{"formula": "Ta3Mo5", "sg": "I4mm", "xc": "r2SCAN+SOC", "remark": "doubtful: it includes the strain energy of another functional's geometry", "formation energy per atom [eV atom⁻¹]": -0.14}
{"formula": "inverse Heusler Fe2CoSi", "sg": "F-43m", "xc": "HISS", "DOS within ~0.2 eV of E_F [states/eV per atom]": 0.762, "spin polarisation near the Fermi level [%]": -67.39, "maximum local spin moment [Bohr magnetons]": 3.057}
{"formula": "Rb₃MnH₅", "sg": "I4/mcm", "case": "Cr replacing Mn, 1 in 4", "xc": "mTASK", "remark": "not the ground state", "total spin magnetic moment of the cell [Bohr magnetons]": 19, "maximum local spin moment [Bohr magnetons]": 4.551}
{"formula": "Y2C3N6", "sg": "C2/m", "case": "Ga substituting for C (site 1 of 2), 1 in 9", "xc": "LDA", "remark": "doubtful: it includes the strain energy of another functional's geometry", "substitutional energy [eV]": 2.86}
{"formula": "Sr₉In₃O₂", "sg": "P3̄m1", "xc": "PBEsol", "DOS within ~0.4 eV of E_F [states/eV per atom]": 0.817}
{"formula": "MgSc₅Zn₄ (110)", "sg": "P4/mmm", "case": "9.3 Å film", "xc": "r2SCAN", "mean nearest-neighbor separation [Å]": 2.858, "vertical distance between the film's topmost and bottommost nuclei [Å]": 7.221, "min. internuclear distance [Å]": 2.802}
{"formula": "MAX-phase Hf₂AlC (101̄0)", "case": "5.6 Å film", "xc": "PBEsol", "surface energy per unit area [J m⁻²]": 2.48}
{"formula": "chalcopyrite copper indium sulfide", "case": "Ta replacing In, 1 in 8", "xc": "AM05", "remark": "doubtful: the moment doesn't fit the electron count, so bands are partly filled on this k-mesh", "total spin magnetic moment of the cell [Bohr magnetons]": 1.778, "maximum local spin moment [Bohr magnetons]": 0.948}
{"formula": "CsTlBr₂", "sg": "R3̄m", "case": "neutral Cs-on-Tl antisite, 28-atom cell, from the pure elements", "xc": "HSE06", "remark": "doubtful: it includes the strain energy of another functional's geometry", "defect formation enthalpy ΔH_f [eV]": -1.90}
{"formula": "Sc₅NiAg₄", "case": "(110) film, about 9 Å thick (on the ordered crystal's own axes)", "xc": "HSE06", "calculated band gap [eV]": 0.00}
{"formula": "palladium phosphide sulfide", "sg": "Pbcn", "xc": "r2SCAN+rVV10", "atomic volume [Å^3/atom]": 18.1}
{"formula": "Ru₂Al₃", "sg": "I4/mmm", "case": "Mo replacing Al (next to 6 Al and 8 Ru), 1 in 15", "xc": "PBEsol", "unit-cell edge length a [Å]": 3.072, "unit-cell edge length c [Å]": 14.37, "average bond length at the dopant site (14 nearest neighbors) [Å]": 2.794, "lattice volume change on a per-atom basis [%]": 0.776}